Simulation summary

Calculations on AlRh3Ca2 (P63/mmc) (NM calculation) with r²SCAN yield a calculated band-gap energy of 0.00 eV.